Calculated properties

formula; symmetry; case; method; remark; result
reaction WOCl4(g) + 4 SiH2Cl2(g) → WSi2(s) + SiCl4(g) + SiCl3OH(g) + H2(g) + 5 HCl(g); -; -; CCSD(T) with measured sublimation enthalpies and rev-vdW-DF2's formation energy of the solid; -; ΔH_298K for the reaction -1.18 eV
zirconium(IV) carbide; Fm-3m, cubic; cadmium diffusion via vacancies, on C's site, paired with a vacancy of C; DFT-r2SCAN; -; "q_Bader(Cd) at the transition state -0.44 e; magnetic moment of Cd at the transition state 0 Bohr magnetons; transition-state relaxation volume 24.0 Å^3; minimum Cd-C distance at the transition state 2.31 angstrom; minimum Cd-Zr distance at the transition state 2.60 angstrom"
reaction 2 Ni(iPr-dad)2(g) + 3 Al(CH3CH(CH2)CH3)3(g) → Ni2Al3(s) + 9 CH3C(CH2)CH3(g) + 8 CH3CCH(g) + 8 HCN(g) + 33/2 H2(g); -; iPr-dad: 1,4-diisopropyl-1,4-diazabutadiene; rev-vdW-DF2; this method missed its lab check, putting depositions too far uphill; "ΔE_el for the reaction 35.96 eV; Gibbs reaction energy at 200 °C, all gases at 1 bar each 4.09 eV; Gibbs reaction energy at 300 °C, all gases at 1 bar each -1.45 eV; Gibbs reaction energy at 400 °C, all gases at 1 bar each -7.02 eV"
a-GaZnO (Ga:Zn = 2:1); -; Ga atom (bonded to 4 O at 1.83 to 1.95 Å), defect-free, quenched sample 8; DFT-r2SCAN; "such values missed their lab check; a learned potential made the glass"; "⁷¹Ga QCC (C_Q) 25.7 MHz; electric-field-gradient (EFG) asymmetry η 0.67"